Relaxed structures from a DFT study of CH3CHOH adsorbed on Ru(0001) precovered with 1.9 (MeCp) per nm²

They can include metastable forms and reference structures, such as a clean host or a free molecule. Learned potentials proposed many of the starting structures, and made any amorphous part.

A slab (C20H26ORu100), relaxed in rev-vdW-DF2 with the first 50 atoms held:
147
Lattice="13.5531 0 0 -6.7765 11.7373 0 0 0 22.5" pbc="T T F"
Ru 0 1.565 6
Ru 2.711 1.565 6
Ru 5.421 1.565 6
Ru 8.132 1.565 6
Ru 10.842 1.565 6
Ru -1.355 3.912 6
Ru 1.355 3.912 6
Ru 4.066 3.912 6
Ru 6.777 3.912 6
Ru 9.487 3.912 6
Ru -2.711 6.26 6
Ru 0 6.26 6
Ru 2.711 6.26 6
Ru 5.421 6.26 6
Ru 8.132 6.26 6
Ru -4.066 8.607 6
Ru -1.355 8.607 6
Ru 1.355 8.607 6
Ru 4.066 8.607 6
Ru 6.776 8.607 6
Ru -5.421 10.955 6
Ru -2.711 10.955 6
Ru 0 10.955 6
Ru 2.711 10.955 6
Ru 5.421 10.955 6
Ru 1.355 0.782 8.138
Ru 4.066 0.782 8.138
Ru 6.777 0.782 8.138
Ru 9.487 0.782 8.138
Ru 12.198 0.782 8.138
Ru 0 3.13 8.138
Ru 2.711 3.13 8.138
Ru 5.421 3.13 8.138
Ru 8.132 3.13 8.138
Ru 10.843 3.13 8.138
Ru -1.355 5.477 8.138
Ru 1.355 5.477 8.138
Ru 4.066 5.477 8.138
Ru 6.777 5.477 8.138
Ru 9.487 5.477 8.138
Ru -2.711 7.825 8.138
Ru 0 7.825 8.138
Ru 2.711 7.825 8.138
Ru 5.421 7.825 8.138
Ru 8.132 7.825 8.138
Ru -4.066 10.172 8.138
Ru -1.355 10.172 8.138
Ru 1.355 10.172 8.138
Ru 4.066 10.172 8.138
Ru 6.777 10.172 8.138
Ru 0.002 6.262 10.237
Ru 0.019 1.556 10.271
Ru 2.712 1.559 10.254
Ru 5.417 1.569 10.267
Ru 8.126 1.567 10.261
Ru 10.842 1.564 10.284
Ru -1.358 3.917 10.291
Ru 1.356 3.906 10.274
Ru 4.069 3.912 10.29
Ru 6.781 3.904 10.274
Ru 9.493 3.914 10.275
Ru -2.71 6.267 10.263
Ru 2.716 6.259 10.274
Ru 5.425 6.255 10.265
Ru 8.127 6.262 10.26
Ru -4.07 8.607 10.282
Ru -1.367 8.608 10.274
Ru 1.349 8.613 10.283
Ru 4.074 8.61 10.262
Ru 6.767 8.599 10.274
Ru 5.413 10.949 10.271
Ru -5.422 10.959 10.277
Ru -2.715 10.96 10.264
Ru -0.008 10.959 10.284
Ru 2.704 10.963 10.273
Ru 4.028 0.771 12.334
Ru 12.226 0.784 12.342
Ru 0.002 3.132 12.336
Ru 2.727 3.143 12.327
Ru 5.382 3.13 12.327
Ru 10.838 3.144 12.327
Ru 1.379 5.448 12.317
Ru 4.077 5.434 12.334
Ru 6.799 5.48 12.32
Ru 9.456 5.512 12.317
Ru 2.706 7.807 12.325
Ru 8.12 7.824 12.322
Ru -4.086 10.195 12.33
Ru -1.383 10.207 12.322
Ru 1.325 10.181 12.313
Ru 6.805 10.152 12.305
Ru 1.329 0.791 12.427
Ru 6.766 0.785 12.442
Ru 9.476 0.775 12.358
Ru 8.13 3.159 12.384
Ru -1.369 5.479 12.357
Ru -0.025 7.834 12.361
Ru 5.438 7.804 12.435
Ru 4.086 10.15 12.405
Ru -2.74 7.851 12.457
C 0.255 1.127 14.247
H 12.682 0.858 14.263
C 9.164 2.316 14.426
C -0.402 6.382 14.405
C 3.002 7.836 14.442
C 3.13 9.292 14.443
C 7.604 0.563 14.537
C 9.053 0.864 14.47
C 6.884 1.807 14.529
O 0.161 2.592 14.517
C 7.85 2.929 14.523
C -1.724 5.782 14.467
C -2.686 6.902 14.536
C 4.368 7.306 14.481
C -0.52 7.834 14.472
C 4.53 9.65 14.519
H 1.09 2.901 14.639
C -1.968 8.147 14.575
C 5.318 8.387 14.579
H 10.075 2.841 14.742
H 0.5 5.84 14.711
H 4.59 6.295 14.836
H 2.321 9.944 14.779
H 5.878 1.923 14.937
H 9.792 0.27 15.014
H -1.895 4.826 14.967
H -3.684 6.794 14.966
H 2.189 7.329 14.963
H 0.21 8.437 15.02
H -1.955 10.285 14.984
H 4.878 10.552 15.029
H 0.432 11.391 14.992
H 6.652 4.652 15.059
H 7.357 8.97 15.06
H 8.408 4.901 15.209
H -3.524 9.5 15.241
C 7.601 4.165 15.347
H 6.995 7.255 15.325
C -2.437 9.357 15.339
C 6.577 8.27 15.399
H -6.029 11.084 15.364
C 0.822 0.436 15.479
H 1.889 0.681 15.599
H 0.278 0.743 16.392
H 7.543 3.91 16.423
H -2.192 9.237 16.412
H 6.36 8.481 16.464

A slab (C20H26ORu100), relaxed in rev-vdW-DF2 with the first 50 atoms held:
147
Lattice="13.5531 0 0 -6.7765 11.7373 0 0 0 22.5" pbc="T T F"
Ru 0 1.565 6
Ru 2.711 1.565 6
Ru 5.421 1.565 6
Ru 8.132 1.565 6
Ru 10.842 1.565 6
Ru -1.355 3.912 6
Ru 1.355 3.912 6
Ru 4.066 3.912 6
Ru 6.777 3.912 6
Ru 9.487 3.912 6
Ru -2.711 6.26 6
Ru 0 6.26 6
Ru 2.711 6.26 6
Ru 5.421 6.26 6
Ru 8.132 6.26 6
Ru -4.066 8.607 6
Ru -1.355 8.607 6
Ru 1.355 8.607 6
Ru 4.066 8.607 6
Ru 6.776 8.607 6
Ru -5.421 10.955 6
Ru -2.711 10.955 6
Ru 0 10.955 6
Ru 2.711 10.955 6
Ru 5.421 10.955 6
Ru 1.355 0.782 8.138
Ru 4.066 0.782 8.138
Ru 6.777 0.782 8.138
Ru 9.487 0.782 8.138
Ru 12.198 0.782 8.138
Ru 0 3.13 8.138
Ru 2.711 3.13 8.138
Ru 5.421 3.13 8.138
Ru 8.132 3.13 8.138
Ru 10.843 3.13 8.138
Ru -1.355 5.477 8.138
Ru 1.355 5.477 8.138
Ru 4.066 5.477 8.138
Ru 6.777 5.477 8.138
Ru 9.487 5.477 8.138
Ru -2.711 7.825 8.138
Ru 0 7.825 8.138
Ru 2.711 7.825 8.138
Ru 5.421 7.825 8.138
Ru 8.132 7.825 8.138
Ru -4.066 10.172 8.138
Ru -1.355 10.172 8.138
Ru 1.355 10.172 8.138
Ru 4.066 10.172 8.138
Ru 6.777 10.172 8.138
Ru 0.003 6.262 10.237
Ru 0.019 1.557 10.271
Ru 2.712 1.559 10.254
Ru 5.418 1.569 10.268
Ru 8.125 1.568 10.262
Ru 10.841 1.564 10.284
Ru -1.358 3.916 10.29
Ru 1.356 3.906 10.274
Ru 4.069 3.911 10.29
Ru 6.781 3.904 10.274
Ru 9.493 3.915 10.273
Ru -2.711 6.267 10.262
Ru 2.716 6.258 10.274
Ru 5.425 6.255 10.265
Ru 8.128 6.261 10.26
Ru -4.07 8.607 10.281
Ru -1.367 8.608 10.275
Ru 1.35 8.612 10.285
Ru 4.075 8.61 10.262
Ru 6.767 8.6 10.274
Ru 5.414 10.95 10.269
Ru -5.423 10.959 10.277
Ru -2.715 10.96 10.264
Ru -0.008 10.958 10.283
Ru 2.704 10.962 10.272
Ru 4.03 0.772 12.334
Ru 12.226 0.786 12.341
Ru 0.002 3.132 12.336
Ru 2.727 3.143 12.327
Ru 5.384 3.131 12.326
Ru 10.836 3.146 12.326
Ru 1.38 5.448 12.318
Ru 4.077 5.433 12.334
Ru 6.8 5.479 12.319
Ru 9.455 5.513 12.318
Ru 2.707 7.808 12.324
Ru 8.121 7.824 12.322
Ru -4.085 10.195 12.329
Ru -1.384 10.207 12.322
Ru 1.326 10.182 12.312
Ru 6.803 10.153 12.305
Ru 1.33 0.792 12.427
Ru 6.767 0.787 12.444
Ru 9.478 0.777 12.353
Ru 8.131 3.158 12.392
Ru -1.367 5.481 12.352
Ru -0.023 7.835 12.364
Ru 5.438 7.804 12.431
Ru 4.083 10.15 12.411
Ru -2.739 7.85 12.456
C 0.257 1.123 14.246
H 12.683 0.857 14.262
C 9.147 2.347 14.432
C -0.378 6.415 14.402
C 3.002 7.876 14.44
C 7.644 0.545 14.533
C 9.081 0.889 14.465
C 6.884 1.765 14.536
O 0.166 2.588 14.52
C 7.816 2.917 14.533
C -1.689 5.788 14.463
C -2.672 6.889 14.534
C 4.354 7.315 14.473
C -0.525 7.863 14.476
C 3.166 9.33 14.453
C 4.572 9.651 14.525
H 1.095 2.896 14.638
C -1.979 8.148 14.577
C 5.331 8.371 14.575
H 0.534 5.889 14.706
H 10.041 2.897 14.752
H 4.553 6.296 14.823
H 2.375 9.997 14.802
H 9.838 0.317 15.008
H 5.879 1.847 14.955
H -1.839 4.831 14.968
H -3.67 6.759 14.96
H 2.182 7.388 14.97
H 0.196 8.482 15.018
H -2.003 10.283 14.998
H 4.946 10.548 15.025
H 0.498 11.356 14.975
H 6.57 4.608 15.058
H 7.379 8.914 15.061
H 8.317 4.902 15.219
H -3.561 9.471 15.237
H 6.985 7.203 15.319
C -2.473 9.346 15.345
C 7.529 4.147 15.353
C 6.586 8.226 15.397
H -6.035 11.074 15.357
C 0.822 0.425 15.476
H 1.889 0.664 15.597
H 0.278 0.731 16.389
H 7.469 3.891 16.429
H -2.236 9.224 16.42
H 6.372 8.436 16.462

A slab (C20H26ORu100), relaxed in rev-vdW-DF2 with the first 50 atoms held:
147
Lattice="13.5531 0 0 -6.7765 11.7373 0 0 0 22.5" pbc="T T F"
Ru 0 1.565 6
Ru 2.711 1.565 6
Ru 5.421 1.565 6
Ru 8.132 1.565 6
Ru 10.842 1.565 6
Ru -1.355 3.912 6
Ru 1.355 3.912 6
Ru 4.066 3.912 6
Ru 6.777 3.912 6
Ru 9.487 3.912 6
Ru -2.711 6.26 6
Ru 0 6.26 6
Ru 2.711 6.26 6
Ru 5.421 6.26 6
Ru 8.132 6.26 6
Ru -4.066 8.607 6
Ru -1.355 8.607 6
Ru 1.355 8.607 6
Ru 4.066 8.607 6
Ru 6.776 8.607 6
Ru -5.421 10.955 6
Ru -2.711 10.955 6
Ru 0 10.955 6
Ru 2.711 10.955 6
Ru 5.421 10.955 6
Ru 1.355 0.782 8.138
Ru 4.066 0.782 8.138
Ru 6.777 0.782 8.138
Ru 9.487 0.782 8.138
Ru 12.198 0.782 8.138
Ru 0 3.13 8.138
Ru 2.711 3.13 8.138
Ru 5.421 3.13 8.138
Ru 8.132 3.13 8.138
Ru 10.843 3.13 8.138
Ru -1.355 5.477 8.138
Ru 1.355 5.477 8.138
Ru 4.066 5.477 8.138
Ru 6.777 5.477 8.138
Ru 9.487 5.477 8.138
Ru -2.711 7.825 8.138
Ru 0 7.825 8.138
Ru 2.711 7.825 8.138
Ru 5.421 7.825 8.138
Ru 8.132 7.825 8.138
Ru -4.066 10.172 8.138
Ru -1.355 10.172 8.138
Ru 1.355 10.172 8.138
Ru 4.066 10.172 8.138
Ru 6.777 10.172 8.138
Ru -2.707 6.259 10.243
Ru -0.013 1.558 10.262
Ru 2.708 1.574 10.269
Ru 5.419 1.569 10.261
Ru 8.131 1.571 10.265
Ru 10.85 1.561 10.276
Ru -1.36 3.91 10.276
Ru 1.353 3.916 10.303
Ru 4.064 3.904 10.279
Ru 6.779 3.921 10.273
Ru 9.485 3.915 10.286
Ru 0.006 6.264 10.273
Ru 2.712 6.261 10.271
Ru 5.42 6.265 10.261
Ru 8.133 6.268 10.267
Ru -4.076 8.605 10.273
Ru -1.359 8.615 10.281
Ru 1.366 8.61 10.262
Ru 4.063 8.604 10.273
Ru 6.776 8.607 10.279
Ru -5.425 10.955 10.267
Ru -2.715 10.961 10.281
Ru -0.003 10.967 10.274
Ru 2.706 10.951 10.266
Ru 5.416 10.959 10.263
Ru 1.355 0.763 12.34
Ru 9.516 0.786 12.326
Ru 8.161 3.121 12.333
Ru 10.806 3.119 12.321
Ru 2.701 3.158 12.327
Ru -1.34 5.456 12.321
Ru 1.37 5.453 12.332
Ru 4.079 5.486 12.324
Ru 6.748 5.518 12.318
Ru 0.003 7.811 12.34
Ru 5.41 7.825 12.325
Ru -4.07 10.188 12.315
Ru -1.385 10.181 12.313
Ru 4.106 10.214 12.317
Ru 6.753 10.161 12.316
Ru 4.077 0.785 12.425
Ru 6.78 0.779 12.366
Ru 12.21 0.813 12.428
Ru -0.014 3.131 12.356
Ru 5.424 3.165 12.376
Ru 9.484 5.462 12.381
Ru -2.732 7.828 12.355
Ru 1.39 10.171 12.377
Ru 2.728 7.822 12.451
Ru 8.103 7.857 12.469
C -0.525 1.622 14.239
H -0.185 2.727 14.268
C 6.447 2.3 14.431
C -3.17 6.299 14.424
C 0.334 9.226 14.419
C 4.831 0.599 14.528
C 6.29 0.852 14.474
O 0.775 0.951 14.524
C 4.151 1.867 14.506
C 5.153 2.955 14.515
C 9.034 5.776 14.485
C 8.127 6.943 14.542
C 1.774 7.382 14.53
C -3.209 7.762 14.466
C 0.357 7.771 14.461
C 1.692 9.732 14.498
C -4.639 8.147 14.57
C 2.597 8.558 14.593
H 0.557 0.006 14.685
H 7.373 2.795 14.749
H -2.297 5.719 14.743
H -0.544 9.809 14.717
H 3.138 2.009 14.891
H 2.092 6.412 14.919
H 7 0.236 15.029
H 4.009 4.721 15.032
H 8.797 4.83 14.975
H 7.132 6.889 14.988
H -0.418 7.189 14.963
H -2.456 8.32 15.031
H -4.5 10.275 14.981
H 1.944 10.667 15.004
H -2.371 11.448 14.998
H 4.499 9.49 15.063
H 5.77 4.91 15.199
H 11.232 2.136 15.314
C 4.937 4.203 15.332
H 4.48 7.722 15.257
C -5.035 9.377 15.343
H 7.434 9.562 15.26
C 3.878 8.635 15.381
C 12.118 1.499 15.455
H 11.762 0.464 15.576
H -0.907 1.809 16.375
H 4.858 3.954 16.407
H -4.782 9.248 16.413
H 3.648 8.759 16.457

A slab (C20H26ORu100), relaxed in rev-vdW-DF2 with the first 50 atoms held:
147
Lattice="13.5531 0 0 -6.7765 11.7373 0 0 0 22.5" pbc="T T F"
Ru 0 1.565 6
Ru 2.711 1.565 6
Ru 5.421 1.565 6
Ru 8.132 1.565 6
Ru 10.842 1.565 6
Ru -1.355 3.912 6
Ru 1.355 3.912 6
Ru 4.066 3.912 6
Ru 6.777 3.912 6
Ru 9.487 3.912 6
Ru -2.711 6.26 6
Ru 0 6.26 6
Ru 2.711 6.26 6
Ru 5.421 6.26 6
Ru 8.132 6.26 6
Ru -4.066 8.607 6
Ru -1.355 8.607 6
Ru 1.355 8.607 6
Ru 4.066 8.607 6
Ru 6.776 8.607 6
Ru -5.421 10.955 6
Ru -2.711 10.955 6
Ru 0 10.955 6
Ru 2.711 10.955 6
Ru 5.421 10.955 6
Ru 1.355 0.782 8.138
Ru 4.066 0.782 8.138
Ru 6.777 0.782 8.138
Ru 9.487 0.782 8.138
Ru 12.198 0.782 8.138
Ru 0 3.13 8.138
Ru 2.711 3.13 8.138
Ru 5.421 3.13 8.138
Ru 8.132 3.13 8.138
Ru 10.843 3.13 8.138
Ru -1.355 5.477 8.138
Ru 1.355 5.477 8.138
Ru 4.066 5.477 8.138
Ru 6.777 5.477 8.138
Ru 9.487 5.477 8.138
Ru -2.711 7.825 8.138
Ru 0 7.825 8.138
Ru 2.711 7.825 8.138
Ru 5.421 7.825 8.138
Ru 8.132 7.825 8.138
Ru -4.066 10.172 8.138
Ru -1.355 10.172 8.138
Ru 1.355 10.172 8.138
Ru 4.066 10.172 8.138
Ru 6.777 10.172 8.138
Ru -1.355 8.607 10.239
Ru 0.001 1.564 10.265
Ru 2.7 1.568 10.263
Ru 5.415 1.571 10.285
Ru 8.123 1.575 10.274
Ru 10.842 1.559 10.263
Ru -1.343 3.904 10.279
Ru 1.348 3.905 10.268
Ru 4.061 3.919 10.26
Ru 6.771 3.917 10.262
Ru 9.488 3.919 10.259
Ru -2.709 6.264 10.304
Ru -0.001 6.255 10.275
Ru 2.715 6.265 10.295
Ru 5.425 6.25 10.276
Ru 8.136 6.262 10.272
Ru -4.063 8.614 10.27
Ru 1.36 8.611 10.277
Ru 4.07 8.608 10.268
Ru 6.774 8.612 10.261
Ru 5.416 10.947 10.272
Ru -5.423 10.953 10.285
Ru -2.722 10.954 10.269
Ru -0.005 10.962 10.28
Ru 2.719 10.953 10.261
Ru 1.333 0.804 12.33
Ru 4.042 0.811 12.32
Ru 6.738 0.785 12.315
Ru 12.223 0.799 12.311
Ru 2.704 3.106 12.323
Ru 10.818 3.111 12.304
Ru 1.383 5.5 12.321
Ru 4.034 5.481 12.326
Ru 9.499 5.459 12.33
Ru 0.022 7.804 12.318
Ru 2.726 7.795 12.328
Ru 5.436 7.831 12.323
Ru 8.101 7.86 12.318
Ru 1.355 10.156 12.342
Ru 6.766 10.167 12.324
Ru 9.519 0.779 12.375
Ru 5.403 3.132 12.437
Ru 8.13 3.121 12.376
Ru 0.005 3.161 12.434
Ru -1.346 5.44 12.356
Ru 6.779 5.507 12.387
Ru -2.725 7.815 12.379
Ru -1.379 10.174 12.352
Ru -4.092 10.192 12.457
Ru 4.083 10.168 12.456
C 7.758 4.651 14.445
C -1.831 8.584 14.423
C 1.666 11.538 14.417
C 9.794 0.327 14.495
C 6.151 2.94 14.534
C 7.61 3.2 14.477
C -0.285 3.736 14.483
C 5.468 4.207 14.516
O -1.202 4.923 14.542
C 6.463 5.3 14.524
C -3.191 8.091 14.486
C -4.074 9.276 14.544
C 3.133 9.716 14.533
C -1.844 10.05 14.465
C 1.71 10.086 14.463
H -2.122 4.568 14.559
C -3.265 10.462 14.57
C 3.939 10.905 14.592
H 7.557 0.374 14.713
H -0.973 7.981 14.742
H 8.676 5.154 14.772
H 3.644 0.872 14.913
H 4.459 4.352 14.911
H 1.44 5.005 14.884
H 3.464 8.753 14.928
H 10.027 1.26 15.016
H 5.732 2.05 15.005
H 8.317 2.585 15.038
H -0.827 2.905 14.966
H -3.447 7.147 14.972
H 5.315 7.069 15.021
H -5.073 9.243 14.984
H 0.943 9.489 14.959
H -1.082 10.594 15.034
H 12.609 0.127 15.053
H 2.046 0.173 15.24
H 7.073 7.257 15.21
H 1.65 3.29 15.312
C 0.926 4.12 15.307
C 6.238 6.55 15.335
H 5.836 10.099 15.256
C -3.65 11.715 15.31
C 5.221 11.004 15.376
H 0.642 4.359 16.349
H 6.146 6.304 16.41
H -3.374 11.616 16.378
H 4.993 11.132 16.452
